Calculated properties

Crystal & Space group & System & Method & Lattice thermal conductivity [W/m-K] & Lattice thermal conductivity κ$_{pure}$ of isotopically pure material [W/m-K] & Phonon thermal conductivity for a grain size of 100 nm [W/m-K] & Lattice contribution to the thermal diffusivity [mm²/s] & Heat capacity at constant volume (C$_v$) [MJ/(m³ K)] & Anharmonic linewidth/frequency (heat-capacity-weighted, %) \\
\hline
triclinic Sr$_3$P$_4$O$_{13}$ & P$\bar{1}$, No. 2 & evaluated at temperature T = 300 K & r²SCAN & 0.97 & 0.97 & 0.92 & 0.48 & 2.04 & 4.5 \\